First-principles data

r2SCAN gives Bi3 Fe1 Mn5 Sb3 (R3, no. 146) a formation energy of -0.06 eV per atom.
HSE06 predicts that Ba1 F5 N1 W1 (Pna2₁, no. 33) has a formation energy of -2.77 eV per atom.